1. 2×2 adatom structure of clean Si(111), reaction PH3(g) → PH2* + H* (dissociative adsorption; PH2 goes to the Si rest atom and H to the Si adatom) at an adatom and the nearest rest atom (bare Si and bare Si), in-plane supercell area 1.54 nm²: HSE06-D3(BJ)//r2SCAN+rVV10 (remark: not checked against measurements) product energy referenced to the separated reactants -2.22 eV